DFT results

formula  symmetry  case  functional  ionization potential [eV]
cubic ordered InAs0.875P0.125  F-43m, cubic  (110) surface plane, terminated by In4As3P over In4As4, from the bulk band edges  r²SCAN+rVV10  5.12